DFT results

## SiC [P63mc], As on C's site at the stacking fault (4,1) on (0001), 4H polytype, Zhdanov numbers counted towards the Si face, charge +1, relative to its hexagonal site in the bulk on the polar fault's lower-energy side
HSE06 on r2SCAN geometries (VASP) results
remark: not checked against measurements; uncertain by about 0.005 eV from the potential step across the fault
E<sub>site</sub> (cubic stacking, 0.3 Å from the fault midplane toward the anion face): 0.103 eV
site energy at 2.2 Å from the fault center toward the cation face (cubic stacking): 0.168 eV
E<sub>site</sub> (cubic stacking, 2.8 Å from the fault midplane toward the anion face): -0.006 eV